DFT results

Compound	Symmetry	System	Functional	Remark	Result
Ga on Al's site near the interface of Al2O3 on GaN(0001)	-	4.9 Å into the amorphous Al2O3 from interface 2, the N face, (000-1), of GaN against Al2O3, at a site bonded to 5 O	r2SCAN meta-GGA	one site in one model; one charge is only metastable; includes a wider rearrangement of the stack; the same calculation in HSE06 missed its lab check	ε(0/-1) − E_VBM, GaN 4.51 eV
amorphous InGaO_x (In/Ga = 3/1)	-	O atom (of a hydroxyl; neighbours Ga at 2.11 Å (which has 6 O), In at 2.27 Å (6 O), In at 2.57 Å (6 O); H at 0.974 Å; 0.97 Å from the defect) at interstitial H (charge +1; as a hydroxyl; nearest metals Ga at 2.4 Å, In at 2.6 Å, In at 2.7 Å, In at 2.8 Å and In at 3.1 Å), 1 eV broadening applied, energy calibrant: measured ZnO peak	r²SCAN with a full core hole	not checked against measurements; a learned potential made the glass	oxygen K-edge photoabsorption cross section at peak 1 of 3 1.37 Mb; X-ray absorption cross-section σ at the 2nd of 3 O K-edge peaks 0.81 Mb; σ_peak (O K-edge XAS, peak 3 of 3) 0.46 Mb
hydroxylated β-Ga₂O₃(010) surface with 5.8 terminal and 5.8 bridging OH groups per nm²	-	surface Ga atom (bonded to 4 O, and to N of the adsorbate; 1.9 Å below the adsorbate-free surface's top heavy atom) beside the adsorbed product of the step O-Sn(NMe2)3* + H2O → O-Sn(NMe2)2(OH)* + HNMe2 (earlier: Sn(NMe2)4 binds at O-H and loses NMe2 as HNMe2), adsorbate coverage of 0.73 per nm²	r²SCAN on r²SCAN+rVV10 geometries	the product may have lower forms	ground-state QTAIM charge of Ga 1.89 e; net Bader charge of the core-ionized gallium atom, core-hole charge included 2.25 e
bare β-Si3N4(0001)	-	O atom (in C5MoO5; bonded to C; one of 3 alike) of reacted Mo(CO)6 (split into C5MoO5 (on N and Si) and CO (on N and Si)), coverage 0.67 per nm²	r²SCAN on r²SCAN+rVV10 geometries	the surface is metastable, as it has a lower form; other products may be lower	ground-state QTAIM charge of O -1.12 e; net Bader charge of the core-ionized oxygen atom, core-hole charge included -0.68 e; Bader electrons gained by the adsorbate upon core-hole creation (overestimates the charge transfer) 0.40; difference between the highest and lowest initial-state O 1s shifts of like atoms 0.45 eV
H interstitial near the amorphous ZrO₂/amorphous Al₂O₃ interface	-	z = 4.7 Å into a-Al₂O₃ (z = 0 at interface 2), nearest bonded atoms 1 O at q = +1 and 2 Al at q = -1	HISS	one site in one model; shallow levels aren't counted; its depth differs with its charge	stable charge state q at EF = EV (amorphous ZrO₂) 1 e; stable charge state at the CBM of amorphous ZrO₂ -1 e
the reaction HCHO* → CH2* + O* on Mo(110) precovered with 2.9 (CH3)3CN per nm²	-	1.75 nm² cell	r²SCAN+rVV10//rev-vdW-DF2	the same calculation in rev-vdW-DF2 missed its lab check on clean surfaces' barriers	activation energy from the adsorbed reactant 0.47 eV; activation energy of the reverse reaction from the separately adsorbed products 2.34 eV
cassiterite (SnO₂)	-	Mg_Sn center, q = -1, spin 1/2, defects at 1×10²⁶ m⁻³, phonon-electron scattering omitted, mean over crystal directions	PBEsol (partly with r²SCAN force constants) + T-matrix and Boltzmann transport	the same calculation in r2SCAN missed its lab check on dopants that give free carriers; the defect's scattering is probably a little low; leaves out scattering by the defect's spin or reorientation; the change in the bonds probably reaches beyond the atoms calculated; sensitive to a small gap between the defect's levels	κ_lat at room temperature with the defect modeled as a pure force-constant perturbation 26.0 W m-1 K-1
zinc-blende GaAs	F-43m	interstitial Br, in the lowest form on its migration path	r2SCAN meta-GGA	this method missed its lab check	lowest principal value of the elastic dipole tensor for q = +1, EF = E_VBM (positive = expansive) 7.7 eV; P2 (principal elastic dipole components ordered P1 ≤ P2 ≤ P3, positive = expansive), q = +1, EF = E_VBM 8.6 eV; maximum principal elastic dipole, charge +1, EF − E_VBM = 0 (positive for expansion) 26.9 eV
NbSi2	P6222	Mg on Si's site	PBEsol on r²SCAN geometries	not checked against measurements	solution energy of Mg relative to bulk Mg and bulk Si 1.64 eV
the aqueous cleavage of the Si-O bond of Si(OH)3-OB(OH)3⁻ (a cluster model of borosilicate glass) by HF with HCl	-	3 further explicit waters, etchant at 1 mol/L, its parts already together, associative path	ωB97M-V/C-PCM//B3LYP-D4	this method missed its lab check	ΔG(separated reactants → reactant complex) at 25 °C -50.7 kJ mol⁻¹; activation free energy from the separated reactants to the first transition state (Si–F bond formation) at 25 °C -12.5 kJ mol⁻¹; ΔG for forming the first intermediate, an adduct, from the separate reactants at 25 °C -23.6 kJ mol⁻¹; Gibbs free energy change from the separated reactants to the second intermediate, an adduct, at 25 °C -41.8 kJ mol⁻¹; ΔG(TS3, H transfer) vs. separated reactants at 25 °C -16.1 kJ mol⁻¹; Gibbs free energy of the third intermediate (adduct) relative to the separated reactants at 25 °C -31.4 kJ mol⁻¹
amorphous In-Ga-Zn oxide (In:Ga:Zn = 1:1:4)	-	O atom (of a hydroxyl; neighbours Zn at 1.99 Å (which has 4 O), Ga at 2.01 Å (4 O), Zn at 2.25 Å (4 O); H at 0.992 Å; 0.99 Å from the defect) at interstitial H (charge +1; as a hydroxyl; nearest metals Zn at 2.4 Å, Ga at 2.4 Å, Zn at 2.6 Å, In at 2.7 Å and Ga at 3.3 Å)	r2SCAN meta-GGA	such values missed their lab check; a learned potential made the glass; includes a lasting rearrangement of the glass; the sign means little, as η is near 1	oxygen-17 quadrupolar coupling C_Q 4.99 MHz; η (EFG) 0.91
bare Ru(0001) substrate	-	ordered monolayer of the thiol C6H6S (R-SH → RS* + ½ H2, R = phenyl), packing density 3.97 molecules/nm², 2 per supercell	BEEF-vdW on rev-vdW-DF2 geometries	this kind of calculation missed its lab check; such changes were mostly too negative; a ring has leant over, and binds through its carbons	ΔΦ -1.68 eV